cubic La₂O₃ (space group Ia-3, #206), Nb_La center, 24d site, 6-fold O coordination, mean distance 2.45 Å; DD-RSH-CAM (remark: a charge may not be stable); zero phonon line (hole capture at charge +1): 4.81 eV; relaxation energy (hole capture at charge +1): 1.35 eV; mean phonon energy (hole capture at charge +1): 69 meV; lower bound on the Huang Rhys factor (hole capture at charge +1): 19.5; classical barrier to nonradiative capture (hole capture at charge +1): 2.22 eV; emission peak if radiative (hole capture at charge +1): 3.46 eV
a free-standing (001) film of 10 cation layers cut from rutile (P42/mnm) TiO2, 2×2 cell, with 2 × (3 O replaced by 2 N) on each face per 84 Å² cell; one-shot HSE06 on r2SCAN+rVV10 orbitals and geometries (remark: not checked against measurements; one-shot gaps come out too wide in this compound; the k-mesh can miss a band edge); electron affinity (from the bulk band edge, face with the higher vacuum level): 3.18 eV; electron affinity (from the bulk band edge, face with the lower vacuum level): 2.76 eV
antipolar o-Hf₀.₅Zr₀.₅O₂ (Pbca) with 6.25% of cation sites occupied by Ge and 6.25% by Ti, no applied stress, one SQS realization with cell contents Hf₁₄Zr₁₄Ge₂Ti₂O₆₄; r2SCAN+rVV10; effective coordination number of Ge: 5.7; mean bond length of Ge: 1.947 Å; effective coordination number of Hf: 6.8; mean bond length of Hf: 2.130 Å; effective coordination number of Zr: 6.8; mean bond length of Zr: 2.143 Å
W(C₂H₅)F* → WF* + C₂H₅* on W(110); RPBE//rev-vdW-DF2; activation barrier from the adsorbed reactant: 0.80 eV
beta-Ga₂O₃ (space group C2/m, #12), Al_Ga–Ca_Ga complex, charge +1, spin 1, on the Ga site with 6 O at a mean 2.00 Å and the Ga site with 6 O at a mean 2.00 Å, about C1 symmetry; DD-PBE0 on HSE06 geometries; net spin on all the Al atoms: -0.01 electrons; net spin on all the Ca atoms: 0.00 electrons; net spin on all the Ga atoms: -0.02 electrons; net spin on all the O atoms: 2.04 electrons
NbAl₃ (space group I4/mmm, #139), vacancy-assisted zirconium migration, substituting for Al, as a complex with a vacant Al site; RPBE on r2SCAN geometries (remark: not checked against measurements; activation energies built on it missed their lab check); migration barrier (within the (001) plane): 1.29 eV; upper bound on the migration barrier (in all three dimensions): 1.72 eV; top of the highest hop in which the guest moves (above the lowest guest-vacancy pair): 1.29 eV
substitutional Sb at a site 4.4 Å below the Ru(10-11) surface; rev-vdW-DF2 (remark: this method missed its lab check on pure metals); substitution energy (Sb taken from gaseous SbH3 minus 3/2 H2, Ru returned to solid Ru): -0.50 eV
the reaction Mo(acac)3* → Mo(acac)2* + acac* on Mo(110) precovered with 3.4 C2H5 per nm², 1.75 nm² cell, acac: acetylacetonate; optB88-vdW//rev-vdW-DF2 (remark: the same calculation in rev-vdW-DF2 missed its lab check on clean surfaces' barriers); activation barrier from the adsorbed reactant: 0.12 eV; energy of the transition state relative to the gas-phase reactant: -3.82 eV
isolated Ge adatom on Co(0001); transition-state theory on r2SCAN+rVV10 (remark: this method missed its lab check on barriers; the prefactor is assumed, and may be tenfold off); rate per path of hopping in the easiest direction (25 °C): 6.5e+10 s⁻¹; rate per path of hopping in the easiest direction (100 °C): 2e+11 s⁻¹
zircon-type HfSiO₄, Niᵢ center, under the most favourable growth conditions for the dopant, Δμ_Ni = 0 eV relative to the elemental phase; r2SCAN with HSE06 band edges (remark: a lower state may be missing; not checked against measurements); formation energy with Fermi level at valence band top (charge +2): -3.45 eV; formation energy with Fermi level at valence band top (charge +1): -0.09 eV; formation energy with Fermi level at valence band top (charge 0): 4.45 eV; formation energy with Fermi level at valence band top (charge -1): 10.73 eV; formation energy with Fermi level at valence band top (charge -2): 16.21 eV; formation energy with Fermi level at valence band top (charge -3): 23.09 eV
an α-In2Se3-type monolayer of AlGaS2Se (S-Al-Se-Ga-S from the bottom), the polar form is the one with its fourfold metal below, uniform polarization reversal at fixed lattice, starting with the fourfold metal below and sixfold above, s is the path length over all atoms; r2SCAN+rVV10 (remark: not checked against measurements); electrostatic potential step at s = 2.49 Å (vacuum above minus below): 0.41 V; electrostatic potential step at s = 2.82 Å (vacuum above minus below): 0.89 V; electrostatic potential step at s = 3.16 Å (vacuum above minus below): 1.23 V; electrostatic potential step at s = 3.57 Å (vacuum above minus below): 1.53 V; electrostatic potential step at s = 3.92 Å (vacuum above minus below): 1.70 V; electrostatic potential step at s = 4.25 Å (vacuum above minus below): 1.79 V
wurtzite GaN with Li on 8.33% of the cation sites and Ti on 16.7% of the cation sites, stress-free, one quasi-random Ga36Ti8Li4N48 cell, single domain; r2SCAN+rVV10; clamped-ion piezoelectric constant e33: -0.95 C/m²; internal-strain part of the piezoelectric constant e33: 2.02 C/m²; clamped-ion elastic constant C33: 417 GPa